DFT results

With r2SCAN, we obtain for Y₂Ir₂Si₂C (space group C2/m) (remark: metallic, and in good metals electrons carry most of the heat) a bulk/shear modulus ratio of 1.73, a P-wave velocity V_P of 5.46 km s⁻¹, a shear wave velocity of 3.12 km s⁻¹, an average acoustic velocity of 3.47 km s⁻¹, a Debye temperature θ_D of 404 K and an amorphous limit of the lattice thermal conductivity of 1.0 W m-1 K-1. With r2SCAN+rVV10 shifted to the HSE06 gap, we obtain for ZrGeCl₆ (space group C2/m) a zero-frequency electronic refractive index of 2.11, a high-frequency dielectric constant of 4.45, a refractive index at 589 nm of 2.22, a birefringence in the long-wavelength limit of 0.242, a double refraction for 589 nm light of 0.345 and an Abbe value of 12. Calculations on TaNb₂Rh₃ (space group P4/mmm) with r2SCAN yield a Drude plasma frequency of 6.91 eV, a Fermi-surface rms average of v_F of 6.19 ×10⁵ m/s, a ρ·λ of 6.74 ×10⁻¹⁶ Ω m², a smallest principal plasma frequency of 6.57 eV, a largest principal plasma frequency of 7.08 eV and a ρλ product along the best axis of 6.19 ×10⁻¹⁶ Ω m². In experiments on CrO(OH) (bracewellite, Pnma), the density is 4.47 g/cm³ (single crystal). Calculations on α-CrO(OH) (space group R3m) with r2SCAN+U+rVV10 yield a formation energy relative to the convex hull of 20 meV per atom and a D_calc of 4.10 g/cm3. With r2SCAN+rVV10, we obtain for Ag2P2O5F2 (space group C2/c) a first-order pressure coefficient of the electronic gap of 30.3 meV/GPa, a calculated volume deformation potential of the band gap a_V of -1.10 eV, a calculated volume deformation potential of the minimum direct band gap of -1.10 eV and a modulus of hydrostatic compression of 36.2 GPa. Calculations on BaLuGe₄N₇ (space group P6₃mc) with r2SCAN yield a magnitude of the Lu quadrupole coupling constant of 138 MHz and a position of the highest-frequency peak in the lutetium NQR spectrum of 29.6 MHz. Calculations on Ca₂Ni₂Al₃ (space group C2/m) with r2SCAN yield an average Bader charge of Ca of 1.31 e, an average Bader charge of Ni of -2.47 e and an average Bader charge of Al of 0.77 e. Calculations on Ca₁₀Bi₄O₃ (space group I4/mmm) with r2SCAN+rVV10 yield a reflectance at a wavelength of 450 nm of 32 %, a reflectance at a wavelength of 550 nm of 25 %, a reflectance at a wavelength of 633 nm of 17 % and a reflectance at a wavelength of 650 nm of 15 %.